First-principles data

Q: What does MACE-MPA-0+D3(BJ) (machine-learned potential) give for the (100) surface of YSc2In3N6 (space group C2/m) (14.7 Å film)?
A: The E_surf is 2.4 J/m².

Task: estimate the vdW-DF-cx result for the (010) surface plane of orthorhombic PtPd5Ge3 (space group Amm2) (11.5 Å film) (remark: doubtful: it includes the strain energy of another functional's geometry).
Answer: E_surf 1.7 J/m²

Q: What does PET-OMAD-S+D3(BJ) (machine-learned potential) give for the (11-20) surface plane of trigonal Ga2InPAs2 (space group P3m1) (6.1 Å film)?
A: The E_surf is 0.9 J/m².

Task: estimate the DFT-PBE result for the (11-20) surface plane of hexagonal ZrHfN2 (space group P-6m2) (9.5 Å film).
Answer: E_surf 2.4 J/m²

Experiment gives Cu (Fm-3m) a mean surface energy of 1.65 J/m² (solid-vapour).
Task: estimate the MEAM (force field) result for the (111) surface of Cu (space group Fm-3m) (16.5 Å film).
Answer: E_surf 1.2 J/m²

Task: estimate the r²SCAN+rVV10 result for the (100) surface plane of Cu3Ti-type SnCu3 (6.4 Å film) (remark: doubtful: it includes the strain energy of another functional's geometry).
Answer: E_surf 1.2 J/m²

Q: What does MACE-MPA-0 (machine-learned potential) give for the (110) surface plane of rock-salt CsI (16.7 Å film)?
A: The E_surf is 0.2 J/m².

Q: What does PET-OMat-S (machine-learned potential) give for the (110) surface plane of orthorhombic TiHfSi4 (space group F222) (4.3 Å film)?
A: The E_surf is 1.8 J/m².

Q: What does MACE-MPA-0 (machine-learned potential) give for the (110) surface of CuTlSe2 (space group I-42d) (8.3 Å film)?
A: The E_surf is 0.3 J/m².

Task: estimate the DFT-PBEsol result for the (010) surface plane of orthorhombic Ta2O5 (space group Pmmn) (19.7 Å film) (remark: doubtful: it includes the strain energy of another functional's geometry).
Answer: E_surf 0.9 J/m²

Q: What does DFT-PBE give for the (11-20) surface plane of rhombohedral Zn2Li2PAs (space group R3m) (8.3 Å film)?
A: The E_surf is 0.5 J/m².

Q: What does MACE-MPA-0 (machine-learned potential) give for the (010) surface plane of monoclinic ZnCu3Ce2 (space group Cm) (8.8 Å film)?
A: The E_surf is 1.1 J/m².

Task: estimate the DFT-PBEsol result for the (110) surface plane of B2 AlCo (10.0 Å film).
Answer: E_surf 2.4 J/m²

Q: What does DFT-PBEsol give for the (110) surface of zinc-blende AlAs (space group F-43m) (10.0 Å film)?
A: The E_surf is 0.8 J/m².

Q: What does rigid-ion Morse (force field) give for the (100) surface plane of orthorhombic ZrSrO3 (space group Pnma) (11.6 Å film)?
A: The E_surf is 1.9 J/m².

Q: What does PET-OMAD-S (machine-learned potential) give for the (11-20) surface plane of rhombohedral NiVF (space group R3m) (5.2 Å film)?
A: The E_surf is 1.5 J/m².

Q: What does DFT-PBE give for the (010) surface plane of orthorhombic Ni2Si (space group Pnma) (3.7 Å film) (remark: doubtful: it includes the strain energy of another functional's geometry)?
A: The E_surf is 2.0 J/m².

Q: What does PET-MAD-S 1.6 (machine-learned potential) give for the (11-20) surface of ZnInAlO4 (space group R3m) (6.6 Å film)?
A: The E_surf is 1.3 J/m².

Q: What does PET-OMAD-S (machine-learned potential) give for the (110) surface plane of tetragonal Hf2CN (space group P4/mmm) (6.8 Å film)?
A: The E_surf is 1.7 J/m².

Q: What does DFT-PBE give for the (100) surface plane of orthorhombic SnNiRuSi (space group Pmn21) (5.5 Å film)?
A: The E_surf is 1.6 J/m².

Q: What does DFT-PBEsol give for the (100) surface plane of tetragonal Ru2ThGe2 (space group I4/mmm) (8.5 Å film)?
A: The E_surf is 2.0 J/m².

Task: estimate the PET-OMat-S (machine-learned potential) result for the (110) surface plane of tetragonal InScY2N4 (space group P4mm) (7.1 Å film).
Answer: E_surf 0.9 J/m²

Q: What does r²SCAN+rVV10 give for the (110) surface plane of rock-salt ScN (16.0 Å film) (remark: doubtful: it includes the strain energy of another functional's geometry)?
A: The E_surf is 3.2 J/m².

Task: estimate the MACE-MPA-0 (machine-learned potential) result for the (0001) surface of C40 NbSi2 (space group P6422) (11.0 Å film).
Answer: E_surf 2.0 J/m²

Task: estimate the SevenNet-0 (machine-learned potential) result for the (111) surface plane of antifluorite SnMg2 (7.9 Å film).
Answer: E_surf 0.5 J/m²

Q: What does DFT-r2SCAN give for the (11-20) surface plane of rhombohedral ZnHgSSe (space group R3m) (12.2 Å film) (remark: doubtful: it includes the strain energy of another functional's geometry)?
A: The E_surf is 0.3 J/m².

Task: estimate the DFT-PBE result for the (11-20) surface of wurtzite ZnS (space group P63mc) (7.6 Å film) (remark: doubtful: it includes the strain energy of another functional's geometry).
Answer: E_surf 0.4 J/m²

Task: estimate the PET-OMAD-S (machine-learned potential) result for the (010) surface plane of orthorhombic IrWO4 (space group Cmmm) (6.7 Å film).
Answer: E_surf 1.1 J/m²

Task: estimate the DFT-PBE result for the (11-20) surface plane of trigonal GaAlN2 (space group P3m1) (6.3 Å film).
Answer: E_surf 1.9 J/m²

Task: estimate the DFT-PBE result for the (10-10) surface plane of rhombohedral AlMg (space group R-3m) (9.6 Å film).
Answer: E_surf 0.7 J/m²

Task: estimate the MACE-MPA-0 (machine-learned potential) result for the (111) surface plane of cubic MgLa3 (space group Pm-3m) (8.7 Å film).
Answer: E_surf 0.6 J/m²

Task: estimate the PET-MAD-S 1.6 (machine-learned potential) result for the (11-20) surface plane of trigonal Sn2CGe (space group P3m1) (3.9 Å film).
Answer: E_surf 0.5 J/m²